Calculated properties

Task: estimate the HSE06 on r2SCAN geometries result for a Ga atom (bonded to 4 O at 1.81 to 1.88 Å) (the lower in coupling of 2 such) in low-density amorphous InGaZnO$_4$ (5.53 g/cm³) (melt-quench model no. 8, without defects) (remark: such values missed their lab check; a learned potential made the glass; the sign means little, as η is near 1).
Answer: quadrupole interaction constant C_Q of the ⁷¹Ga nucleus -12.3 MHz

Q: What does r²SCAN give for a Ga atom (bonded to 5 O; 3.79 Å from the defect) at interstitial H (charge -1; as H on metal; nearest metals Ga at 1.5 Å, Ga at 2.9 Å, Ga at 2.9 Å, Ga at 3.0 Å and Ga at 3.3 Å) in amorphous Ga2O3 (remark: such values missed their lab check; a learned potential made the glass; usually not the lowest form at this charge; the sign means little, as η is near 1)?
A: The quadrupole interaction constant C_Q of the ⁷¹Ga nucleus is 6.4 MHz and the electric field gradient asymmetry parameter is 0.91.